DFT results

PBE gives tetragonal Lu<sub>2</sub>YAlO<sub>6</sub> in #87 an effective mass of electrons of 0.37 m₀.